Computed values

tetragonal BaCdGaGe2 in I-4m2, no. 119 by DFT-r2SCAN => crystal density 6.337 g/cm³, ⟨d_NN⟩ 2.837 Å, a-axis lattice constant 4.835 Å, cell length c 10.42 Å, average distance from the Cd site to its 4 nearest neighbors 2.757 Å
monoclinic O9PbTi4 in C2, no. 5 by DFT-HSE06 => crystal density 4.673 g/cm³, ⟨d_NN⟩ 1.859 Å, a-axis lattice constant 7.600 Å, unit-cell edge length b 11.30 Å, cell length c 4.985 Å, conventional-cell β 115.8 °
monoclinic BiN in C2/m, no. 12 by rev-vdW-DF2 => crystal density 5.266 g/cm³, ⟨d_NN⟩ 2.067 Å, a-axis lattice constant 7.417 Å, unit-cell edge length b 4.328 Å, cell length c 8.979 Å, conventional-cell β 102.6 °
rhombohedral Pb2S2Se3Zn3 in R3m, no. 160 by DFT-r2SCAN => crystal density 5.684 g/cm³, ⟨d_NN⟩ 2.534 Å, a-axis lattice constant 4.013 Å, cell length c 57.28 Å, average distance from the Pb site to its 4 nearest neighbors 2.894 Å
TaNbWZn in I4/mmm by DFT-r2SCAN => crystal density 13.22 g/cm³, ⟨d_NN⟩ 2.772 Å, a-axis lattice constant 4.643 Å, cell length c 12.19 Å, mean separation ⟨d⟩ between niobium and its 14 closest neighbors 2.961 Å, mean separation ⟨d⟩ between tantalum and its 14 closest neighbors 2.959 Å
rhombohedral AlAu2Ca in R-3m, no. 166 by DFT-r2SCAN => crystal density 8.832 g/cm³, ⟨d_NN⟩ 2.769 Å, a-axis lattice constant 4.449 Å, cell length c 15.17 Å, average distance from the Au site to its 7 nearest neighbors 2.805 Å
monoclinic AlAs4Ga2In in Cm, no. 8 by DFT-HSE06 => crystal density 4.976 g/cm³, ⟨d_NN⟩ 2.475 Å, a-axis lattice constant 13.57 Å, unit-cell edge length b 4.088 Å, cell length c 7.098 Å, conventional-cell β 99.96 °
tetragonal AsInO4 in I41/a, no. 88 by DFT-HSE06 => crystal density 6.454 g/cm³, ⟨d_NN⟩ 1.778 Å, a-axis lattice constant 4.816 Å, cell length c 11.26 Å, average distance from the In site to its 8 nearest neighbors 2.297 Å
cubic N4ScZr3 in Pm-3m, no. 221 by DFT-PBEsol => crystal density 6.691 g/cm³, ⟨d_NN⟩ 2.265 Å, a-axis lattice constant 4.530 Å, average distance from the Zr site to its 6 nearest neighbors 2.265 Å
AuMgCu2 in P4/mmm by DFT-r2SCAN => crystal density 10.06 g/cm³, ⟨d_NN⟩ 2.726 Å, a-axis lattice constant 3.856 Å, cell length c 3.867 Å, average distance from the Mg site to its 12 nearest neighbors 2.729 Å
tetragonal Bi3La4PbZr4 in I4mm, no. 107 by DFT-r2SCAN => crystal density 8.180 g/cm³, ⟨d_NN⟩ 3.194 Å, a-axis lattice constant 6.385 Å, cell length c 17.48 Å, mean separation ⟨d⟩ between bismuth and its 9 closest neighbors 3.257 Å, mean separation ⟨d⟩ between lead and its 9 closest neighbors 3.249 Å
orthorhombic S8TiV2W in Pmm2, no. 25 by r2SCAN+D3(BJ) => crystal density 4.561 g/cm³, ⟨d_NN⟩ 2.369 Å, a-axis lattice constant 3.200 Å, unit-cell edge length b 12.05 Å, cell length c 5.573 Å, average distance from the W site to its 6 nearest neighbors 2.399 Å